Simulation summary

Task: estimate the optB86b-vdW result for GaAlB2N4 [#38] (remark: without LO-TO splitting).
Answer: highest Γ-point phonon frequency 931 cm-1

Task: estimate the PET-OMat-S (machine-learned potential) result for ZrV3P2 [#107] (remark: without LO-TO splitting).
Answer: highest Γ-point phonon frequency 415 cm-1

Task: estimate the MACE-MPA-0 (machine-learned potential) result for Li2ZnSiS2Se2 [C2] (remark: without LO-TO splitting).
Answer: highest Γ-point phonon frequency 474 cm-1

Q: What does DFT-r2SCAN give for Cd2Mg3ZnS6 [#1] (remark: without LO-TO splitting)?
A: The highest Γ-point phonon frequency is 360 cm-1.

Q: What does PET-OMAD-S (machine-learned potential) give for strontium zinc oxide (SrZnO2) [#166] (at 12 GPa) (remark: without LO-TO splitting)?
A: The highest Γ-point phonon frequency is 830 cm-1.

Task: estimate the PET-MAD-S 1.6 (machine-learned potential) result for Cs2Cd2BrCl5 [Cm] (remark: without LO-TO splitting).
Answer: highest Γ-point phonon frequency 236 cm-1

Task: estimate the DFT-PBEsol result for Y6WO12 [R-3] (+1.5% biaxial strain in the (11-20) plane) (remark: without LO-TO splitting).
Answer: highest Γ-point phonon frequency 768 cm-1

Q: What does DFT-r2SCAN give for Ta2IrCo3 [#166] (remark: doubtful: the cells may be in different spin or electronic states, so their differences needn't come from the stated change; without LO-TO splitting)?
A: The highest Γ-point phonon frequency is 360 cm-1.

Task: estimate the Stillinger-Weber (force field) result for Hg4STe3 [R3m] (remark: without LO-TO splitting).
Answer: highest Γ-point phonon frequency 315 cm-1

Q: What does PET-OMat-S (machine-learned potential) give for NbMn [Pm-3m] (remark: without LO-TO splitting)?
A: The highest Γ-point phonon frequency is 224 cm-1.

Task: estimate the PET-OMAD-S (machine-learned potential) result for TiZrSnC [#187] (remark: without LO-TO splitting).
Answer: highest Γ-point phonon frequency 592 cm-1

Q: What does PET-OMAD-S (machine-learned potential) give for VIr2Rh [#123] (ε_biax = -2% in the (110) plane) (remark: without LO-TO splitting)?
A: The highest Γ-point phonon frequency is 251 cm-1.

Task: estimate the rVV10 result for ordered HfS1.25Te0.75 [#6] (+1.6% axial strain in the [100] direction) (remark: without LO-TO splitting).
Answer: highest Γ-point phonon frequency 299 cm-1

Q: What does DFT-r2SCAN give for SrPbP [P4/nmm] (remark: without LO-TO splitting)?
A: The highest Γ-point phonon frequency is 325 cm-1.

Task: estimate the MACE-MPA-0 (machine-learned potential) result for Ti5Pd [#65] (+1% axial strain in the [100] direction) (remark: without LO-TO splitting).
Answer: highest Γ-point phonon frequency 208 cm-1

Task: estimate the DFT-PBEsol result for MgTlO6Cl [P312] (remark: without LO-TO splitting).
Answer: highest Γ-point phonon frequency 673 cm-1